| Compound | Case | Method | Minimum Sb-Mo distance from the solute [Å] | net atomic charge of the Sb solute (Bader) [e] | Atomic volume of the Sb solute (Voronoi) [Å³] |
|---|---|---|---|---|---|
| Sb at the Σ9 (221)[1-10] symmetric tilt grain boundary in bcc Mo | most stable site, one solute atom per 0.89 nm² | r²SCAN | 2.84 | -0.34 | 19.8 |